First-principles data

Within r²SCAN, CaIn2P2 in P63/mmc is found to have a mean vibrational wavenumber of the Ca sublattice of 164 1/cm, a mean vibrational wavenumber of the In sublattice of 115 1/cm and a mean vibrational wavenumber of the P sublattice of 255 1/cm.
Within r²SCAN, In6 O12 Te1 in R-3 is found to have a mean vibrational wavenumber of the In sublattice of 167 1/cm, a mean vibrational wavenumber of the Te sublattice of 257 1/cm and a mean vibrational wavenumber of the O sublattice of 442 1/cm.
Cs5Br4Cl in Immm was studied in r²SCAN+rVV10, where its mean vibrational wavenumber of the Cs sublattice equals 54 1/cm, its mean vibrational wavenumber of the Br sublattice equals 70 1/cm and its mean vibrational wavenumber of the Cl sublattice equals 100 1/cm.
Gd2 Hf2 O7 in Fd-3m was studied in r²SCAN, where its mean vibrational wavenumber of the Gd sublattice equals 110 1/cm, its mean vibrational wavenumber of the Hf sublattice equals 161 1/cm and its mean vibrational wavenumber of the O sublattice equals 418 1/cm.
Within r²SCAN+U, Ca2 Co1 O6 Ti1 in P21/c is found to have a mean vibrational wavenumber of the Ca sublattice of 210 1/cm, a mean vibrational wavenumber of the Co sublattice of 343 1/cm, a mean vibrational wavenumber of the Ti sublattice of 282 1/cm and a mean vibrational wavenumber of the O sublattice of 414 1/cm.
Ca2LaInTe4 in P2/m was studied in r²SCAN+rVV10, where its mean vibrational wavenumber of the Ca sublattice equals 152 1/cm, its mean vibrational wavenumber of the La sublattice equals 97 1/cm, its mean vibrational wavenumber of the In sublattice equals 70 1/cm and its mean vibrational wavenumber of the Te sublattice equals 87 1/cm.
Within r²SCAN+rVV10, Be1 Te1 in R-3m is found to have a mean vibrational wavenumber of the Be sublattice of 404 1/cm and a mean vibrational wavenumber of the Te sublattice of 109 1/cm.
Within r²SCAN+U, kotoite-type Mn3(BO3)2 is found to have a mean vibrational wavenumber of the Mn sublattice of 185 1/cm, a mean vibrational wavenumber of the B sublattice of 877 1/cm and a mean vibrational wavenumber of the O sublattice of 480 1/cm.
Within r²SCAN, Ca2 Ge1 Mg2 Si1 in P4mm is found to have a mean vibrational wavenumber of the Ca sublattice of 150 1/cm, a mean vibrational wavenumber of the Mg sublattice of 237 1/cm, a mean vibrational wavenumber of the Ge sublattice of 132 1/cm and a mean vibrational wavenumber of the Si sublattice of 221 1/cm.
Ag1 In2 Sb1 Te2 in I-4m2 was studied in r²SCAN+rVV10, where its mean vibrational wavenumber of the Ag sublattice equals 79 1/cm, its mean vibrational wavenumber of the In sublattice equals 113 1/cm, its mean vibrational wavenumber of the Sb sublattice equals 123 1/cm and its mean vibrational wavenumber of the Te sublattice equals 106 1/cm.
Within r²SCAN, Cu2TiS3 in C2/m is found to have a mean vibrational wavenumber of the Cu sublattice of 136 1/cm, a mean vibrational wavenumber of the Ti sublattice of 222 1/cm and a mean vibrational wavenumber of the S sublattice of 265 1/cm.
Within r²SCAN, CaNb2O6 in C2/m is found to have a mean vibrational wavenumber of the Ca sublattice of 196 1/cm, a mean vibrational wavenumber of the Nb sublattice of 264 1/cm and a mean vibrational wavenumber of the O sublattice of 436 1/cm.
Within r²SCAN, RbCrUO6(OH)·H2O in P21/c is found to have a mean vibrational wavenumber of the Rb sublattice of 65 1/cm, a mean vibrational wavenumber of the Cr sublattice of 447 1/cm, a mean vibrational wavenumber of the U sublattice of 138 1/cm, a mean vibrational wavenumber of the O sublattice of 402 1/cm and a mean vibrational wavenumber of the H sublattice of 1655 1/cm.
Nb1 Ni1 P1 in Pnma was studied in r²SCAN, where its mean vibrational wavenumber of the Nb sublattice equals 187 1/cm, its mean vibrational wavenumber of the Ni sublattice equals 195 1/cm and its mean vibrational wavenumber of the P sublattice equals 337 1/cm.
Cr1 Ga2 O8 Sb1 in Cmmm was studied in r²SCAN+U, where its mean vibrational wavenumber of the Ga sublattice equals 221 1/cm, its mean vibrational wavenumber of the Cr sublattice equals 330 1/cm, its mean vibrational wavenumber of the Sb sublattice equals 230 1/cm and its mean vibrational wavenumber of the O sublattice equals 478 1/cm.
ordered Hf0.875Ti0.125O2 in P-1 was studied in r²SCAN, where its mean vibrational wavenumber of the Hf sublattice equals 169 1/cm, its mean vibrational wavenumber of the Ti sublattice equals 299 1/cm and its mean vibrational wavenumber of the O sublattice equals 466 1/cm.
Rb2KHoF6 in P21/c was studied in r²SCAN, where its mean vibrational wavenumber of the Rb sublattice equals 75 1/cm, its mean vibrational wavenumber of the K sublattice equals 151 1/cm, its mean vibrational wavenumber of the Ho sublattice equals 138 1/cm and its mean vibrational wavenumber of the F sublattice equals 225 1/cm.
Within r²SCAN, C1 Mg1 Sc3 in Pm-3m is found to have a mean vibrational wavenumber of the Sc sublattice of 197 1/cm, a mean vibrational wavenumber of the Mg sublattice of 212 1/cm and a mean vibrational wavenumber of the C sublattice of 419 1/cm.
hexagonal KLiSO4 was studied in r²SCAN, where its mean vibrational wavenumber of the K sublattice equals 117 1/cm, its mean vibrational wavenumber of the Li sublattice equals 429 1/cm, its mean vibrational wavenumber of the S sublattice equals 685 1/cm and its mean vibrational wavenumber of the O sublattice equals 491 1/cm.
Within r²SCAN, As2 O9 Zr2 in C2/m is found to have a mean vibrational wavenumber of the Zr sublattice of 229 1/cm, a mean vibrational wavenumber of the As sublattice of 340 1/cm and a mean vibrational wavenumber of the O sublattice of 457 1/cm.
VSbO4 in I41md was studied in r²SCAN, where its mean vibrational wavenumber of the V sublattice equals 303 1/cm, its mean vibrational wavenumber of the Sb sublattice equals 236 1/cm and its mean vibrational wavenumber of the O sublattice equals 471 1/cm.
Within r²SCAN, A15 Mo3Ga in Pm-3n is found to have a mean vibrational wavenumber of the Mo sublattice of 198 1/cm and a mean vibrational wavenumber of the Ga sublattice of 198 1/cm.
In1 Si1 Te3 in C2/m was studied in r²SCAN+rVV10, where its mean vibrational wavenumber of the In sublattice equals 94 1/cm, its mean vibrational wavenumber of the Si sublattice equals 332 1/cm and its mean vibrational wavenumber of the Te sublattice equals 99 1/cm.
Within r²SCAN, orthorhombic Gd2TiO5 is found to have a mean vibrational wavenumber of the Gd sublattice of 135 1/cm, a mean vibrational wavenumber of the Ti sublattice of 365 1/cm and a mean vibrational wavenumber of the O sublattice of 415 1/cm.
Lu1 Se2 Tl1 in R-3m was studied in r²SCAN+rVV10, where its mean vibrational wavenumber of the Tl sublattice equals 44 1/cm, its mean vibrational wavenumber of the Lu sublattice equals 99 1/cm and its mean vibrational wavenumber of the Se sublattice equals 135 1/cm.
Within r²SCAN+U, Fe2 O12 P3 Sn1 in R-3c (remark: Force constants that were fitted to randomly displaced supercells do give a clearly imaginary mode, which these waves may have missed) is found to have a mean vibrational wavenumber of the Fe sublattice of 252 1/cm, a mean vibrational wavenumber of the Sn sublattice of 122 1/cm, a mean vibrational wavenumber of the P sublattice of 636 1/cm and a mean vibrational wavenumber of the O sublattice of 490 1/cm.
Within r²SCAN, Al1 Cr2 in I4/mmm is found to have a mean vibrational wavenumber of the Cr sublattice of 235 1/cm and a mean vibrational wavenumber of the Al sublattice of 305 1/cm.
P1 S2 Se1 Zn1 in C2/m was studied in r²SCAN+rVV10, where its mean vibrational wavenumber of the Zn sublattice equals 102 1/cm, its mean vibrational wavenumber of the P sublattice equals 402 1/cm, its mean vibrational wavenumber of the Se sublattice equals 147 1/cm and its mean vibrational wavenumber of the S sublattice equals 246 1/cm.
Within r²SCAN+rVV10, Cd2 Hg1 Se1 Te2 in Cmc21 is found to have a mean vibrational wavenumber of the Hg sublattice of 58 1/cm, a mean vibrational wavenumber of the Cd sublattice of 95 1/cm, a mean vibrational wavenumber of the Te sublattice of 108 1/cm and a mean vibrational wavenumber of the Se sublattice of 145 1/cm.
Within r²SCAN+rVV10, Cd1 Cu2 Ge1 Se3 Te1 in Cm is found to have a mean phonon frequency of 139 1/cm, a Debye temperature from the first moment of the phonon density of states of 266 K, a largest phonon DOS gap of 36 1/cm, a zero-point vibrational energy of 25.8 meV per atom and a c_v at 298 K of 0.282 J/g·K.
As1 Au1 Se1 in Pca21 was studied in r²SCAN+rVV10, where its mean vibrational wavenumber of the Au sublattice equals 101 1/cm, its mean vibrational wavenumber of the As sublattice equals 177 1/cm and its mean vibrational wavenumber of the Se sublattice equals 161 1/cm.
Al1 As1 Cd1 Se1 in R3m was studied in r²SCAN+rVV10, where its mean vibrational wavenumber of the Cd sublattice equals 103 1/cm, its mean vibrational wavenumber of the Al sublattice equals 293 1/cm, its mean vibrational wavenumber of the As sublattice equals 171 1/cm and its mean vibrational wavenumber of the Se sublattice equals 156 1/cm.